Crystal	Space group	Case	Functional	Remark	Result
hcp Al	P63/mmc	-	optB88-vdW	-	density of states within about 0.4 eV of the Fermi level 0.397 states/eV per atom
Fe2Si3	P-3m1	neutral Si vacancy (6-fold site), 30-atom host supercell	DFT (PBEsol)	-	density of states within about 0.4 eV of the Fermi level 0.704 states/eV per atom; spin polarisation near the Fermi level -7.53 %; largest spin moment on one atom 0.521 μB
CuPd2Sn	P4/mmm	neutral antisite Sn on the Cu sublattice, 32-atom host supercell	OFR2	-	density of states within about 0.4 eV of the Fermi level 0.451 states/eV per atom
SrSc2In3	P4/mmm	neutral Sc vacancy, 24-atom cell	hybrid DFT (HSE06)	-	density of states within about 0.4 eV of the Fermi level 0.488 states/eV per atom
Ba2CuO3	Immm	Nb incorporated on the Cu sublattice, on 1 of 5 sublattice sites	DFT (PBEsol)	-	density of states within about 0.4 eV of the Fermi level 0.178 states/eV per atom
Cu3AgAl3	P1	-	rev-vdW-DF2	-	density of states within about 0.4 eV of the Fermi level 0.297 states/eV per atom
CGe2Si	Pm	neutral Si vacancy (next to 2 Ge and 2 Si), 24-atom host supercell	r²SCAN-L	doubtful: the average over energy may be far from the value at the Fermi level itself, and can even change the other way	density of states within about 0.4 eV of the Fermi level 0.131 states/eV per atom
Cr3NPd	Pm-3m	O incorporated on the N sublattice, x_O = 12.5%	rMS-RPBEl	not the ground state; doubtful	density of states within about 0.4 eV of the Fermi level 1.192 states/eV per atom
CoMn3Si4	R3	Fe incorporated on the Co sublattice, on 1 of 4 sublattice sites	DFT (PBEsol)	-	density of states within about 0.4 eV of the Fermi level 0.829 states/eV per atom; spin polarisation near the Fermi level -8.92 %; net spin moment of the cell 6.969 μB; largest spin moment on one atom 0.644 μB
CuMgSb	Pnma	Zn incorporated on the Cu sublattice, on 1 of 8 sublattice sites	DFT (PBEsol)	-	density of states within about 0.4 eV of the Fermi level 0.205 states/eV per atom
CaCu2O3	Pmmn	-	hybrid DFT (HSE06)	-	density of states within about 0.4 eV of the Fermi level 0.183 states/eV per atom
Cu4Y	I4/mmm	Lu incorporated on the Y sublattice, x_Lu = 25%	r²SCAN+SOC	-	density of states within about 0.4 eV of the Fermi level 0.428 states/eV per atom
TaCo2Al	Fm-3m	Cu substituting for Al, 1 in 8	r²SCAN+rVV10	-	density of states within about 0.4 eV of the Fermi level 0.309 states/eV per atom; spin polarisation near the Fermi level 75.39 %; net spin moment of the cell 14 μB; largest spin moment on one atom 1.093 μB
Pt3S2Se3Te	Cm	neutral S vacancy (site 2 of 2), 27-atom host supercell	HSE06+D3(BJ)	-	density of states within about 0.4 eV of the Fermi level 0.205 states/eV per atom
Nb5PSi2	Fmmm	-	hybrid DFT (HSE06)	-	density of states within about 0.4 eV of the Fermi level 0.415 states/eV per atom
TiW2	Fd-3m	Hf substituting for Ti, 1 in 8	DFT (PBEsol)	-	density of states within about 0.4 eV of the Fermi level 0.516 states/eV per atom
Ta3Ru4Cu	Pmmm	-	r²SCAN+rVV10	-	density of states within about 0.4 eV of the Fermi level 0.384 states/eV per atom
FeHf2In	P4/mmm	-	WC	-	density of states within about 0.4 eV of the Fermi level 0.896 states/eV per atom
NiAs-type cobalt monoantimonide(11-20) surface	P63/mmc	d_slab = 7.6 Å	DFT (r2SCAN)	-	density of states within about 0.4 eV of the Fermi level 1.132 states/eV per atom
Co3Ir3W2	Amm2	Pt incorporated on the Ir sublattice (site 1 of 2), on 1 of 12 sublattice sites	HISS	doubtful: the cell isn't fully relaxed	density of states within about 0.4 eV of the Fermi level 0.282 states/eV per atom; spin polarisation near the Fermi level 24.38 %; net spin moment of the cell 24.71 μB; largest spin moment on one atom 2.157 μB
Nb2WSe2Te4	P3m1	-	DFT (r2SCAN)	-	density of states within about 0.4 eV of the Fermi level 0.582 states/eV per atom
Ta2WN3	P31m	Nb substituting for Ta, 1 in 12	DFT (PBEsol)	doubtful: the cell's symmetry or starting geometry may have kept it from a lower structure	density of states within about 0.4 eV of the Fermi level 0.509 states/eV per atom
Mg3Zr4	P63/m	Al substituting for Mg, 1 in 12	DFT (PBEsol)	-	density of states within about 0.4 eV of the Fermi level 0.848 states/eV per atom
Al3Ca2Mg	R-3m	Sn incorporated on the Al sublattice, on 1 of 24 sublattice sites	HSE03	-	density of states within about 0.4 eV of the Fermi level 0.477 states/eV per atom